Simulation summary

bismuth nickel oxide (Bi2NiO6) in P42/mnm, start: HSE06 / DFT (HSE06) / HSE06 generalized Kohn–Sham gap underlying the G₀W₀ calculation 0.63 eV